Q: What does r2SCAN meta-GGA give for TaMn2Ga5 (I4/mmm, No. 139)?
A: The CIELAB lightness is 78, the colour parameter a* is 2, the CIELAB b* is 2 and the metric chroma C*_ab is 3.

Task: estimate the r2SCAN meta-GGA result for ordered K0.25Na0.75H (I4/mmm, No. 139).
Answer: electron density-of-states effective mass 0.87 m0, conduction band effective density of states N_c at 300 K 2e+19 cm^-3, energy separation to the next conduction band 0.83 eV, effective mass (holes) 2.6 m0, hole DOS effective mass 8.1 m0 and effective density of states in the valence band at 300 K 5.8e+20 cm^-3

Q: What does r2SCAN+rVV10 give for Np(IO3)4 (P4_2/n, No. 86)?
A: The fully spin-polarised energy range at the top of the valence band is 1.26 eV and the energy separation between the spin-up and spin-down conduction band minima is 0.89 eV.

Task: estimate the r2SCAN meta-GGA result for Ce5NpN6 (C2/m, No. 12).
Answer: net magnetization 0.42 T and DOS spin polarization at E_F 58 %